First-principles data

- AuSnBi (space group No. 216), (110) face, film thickness 7.2 Å: GGA-PBEsol computed band-gap energy 0.0 eV
- Ca₃Pd₂Ag (space group No. 123), (110) face, film thickness 5.0 Å: HSE computed band-gap energy 0.0 eV
- InSn (space group No. 141): HSE computed band-gap energy 0.0 eV; vs observed: InSn (phase not stated): band gap 0 eV (a metal, no gap)
- Rh₄PtGa₅ (space group No. 123), (110) face, film thickness 4.1 Å: HSE computed band-gap energy 0.0 eV
- ScZrFeSi₂ (space group No. 12): r2SCAN+rVV10 computed band-gap energy 0.0 eV
- IrPdCuGa (space group No. 216), (110) face, film thickness 6.3 Å: HSE computed band-gap energy 0.0 eV
- Li₂Cu₂TiS₄ (space group No. 121): GGA-PBEsol computed band-gap energy 1.7 eV
- Sn₅HgSe₆ (space group No. 12), (010) face, film thickness 6.3 Å: HSEsol computed band-gap energy 0.0 eV
- CuCd₂InS₄ (space group No. 121), (100) face, film thickness 5.6 Å: GGA-PBEsol computed band-gap energy 1.1 eV
- Ti₂V₂Cr (space group No. 69): r²SCAN computed band-gap energy 0.0 eV
- BeZn₃Te₂S₂ (space group No. 35): DD-RSH-CAM computed band-gap energy 2.3 eV
- TaAu (space group No. 123), (110) face, film thickness 12.2 Å: HSE12s computed band-gap energy 0.0 eV